r²SCAN predicts that CeCo2Ge2 in I4/mmm has a formation energy of -0.54 eV/atom.
r²SCAN predicts that LaBe2H7 in P21/m has a formation energy of -0.34 eV/atom.
HSE gives K2GeAs2 in Ibam a computed band gap of 1.57 eV.
r2SCAN+rVV10 gives LuHBr2 in P63/mmc a computed band gap of 4.00 eV.
r2SCAN+U gives NiCrO2 in R-3m a formation energy of -1.57 eV/atom.
r2SCAN+rVV10 gives V8O7F2 in P-3m1 a net magnetic moment of 0.00 μB/atom.
r²SCAN gives YCo4In in F-43m a volume of 14.8 Å³/atom.
r²SCAN predicts that NaAg3S2 in Fd-3m has an electronic permittivity by r2SCAN of 6.90.
r2SCAN+rVV10 gives Ba3Zr3O6N2 in C2/m a net magnetic moment of 0.00 μB/atom.
r²SCAN predicts that In2Pa(PF6)F6 in R-3 has a volume of 16.4 Å³/atom.
r2SCAN+rVV10 predicts that Lu2I3Cl3 in R32 has a density of 3.82 g/cm³, an energy above competing phases of 51 meV/atom and a cohesive energy of 4.21 eV/atom.
r²SCAN predicts that BaIrZn4 in Cmcm has a density of 8.34 g/cm³, an energy above competing phases of -34 meV/atom, a cohesive energy of 2.78 eV/atom and a states at Fermi level of 0.43 per eV per atom.